NaRuO4 (sodium perruthenate) (space group I4_1/a) was studied in DFT-r2SCAN, where its mean atomic volume equals 13.4 Å3/atom.
AgPbF6 (space group P-1) was studied in DFT-r2SCAN, where its Ag-site Vzz equals -21.7 ×10²¹ V/m², its ηQ(Ag) equals 0.05, its Pb-site Vzz equals -22.7 ×10²¹ V/m² and its ηQ(Pb) equals 0.11.
FePtO2 (space group R-3m) was studied in r2SCAN+U, where its shortest Fe–O distance equals 2.01 angstrom and its shortest Pt–O distance equals 2.01 angstrom.
Ca2Rh3P2 (space group C2/m) was studied in DFT-r2SCAN, where its calculated VBM–CBM gap equals 0.00 eV.
La2Ni3AgGa4 (space group P-4m2) was studied in DFT-r2SCAN, where its mean atomic volume equals 18.2 Å3/atom.
Within DFT-r2SCAN, La2MgPd4P3 (space group P-4m2) is found to have a Bader volume averaged over La sites of 20.9 Å3, a Bader volume averaged over Mg sites of 6.1 Å3, a Bader volume averaged over Pd sites of 19.8 Å3 and a Bader volume averaged over P sites of 19.2 Å3.
Within DFT-r2SCAN, Ca2Pd7InP3 (space group I-4m2) is found to have a shortest Pd–P distance of 2.31 angstrom, a shortest Pd–In distance of 2.84 angstrom, a first-neighbor distance r(Pd–Pd) of 2.84 angstrom and a shortest Ca–P distance of 3.03 angstrom.
ScPdAuGa (space group F-43m) was studied in DFT-r2SCAN, where its N(EF) equals 0.46 per eV per atom.